{"formula": "gallium(III) nitride", "case": "Ga-site Mn, charge +2, spin 1, about C3v symmetry, nucleus: Ga with 4 N at 1.94 to 1.96 Å, 5.53 Å from the atom with the most spin, mean of 6 alike", "xc": "r2SCAN on HSE06 geometries", "remark": "the isotropic part lacks core polarization; in a test radical the isotropic part was over 25% off the all-electron value", "Fermi contact term for ⁶⁹Ga [MHz]": 0.91, "⁶⁹Ga anisotropic hyperfine parameter b (A∥ = a + 2b) [MHz]": 0.16}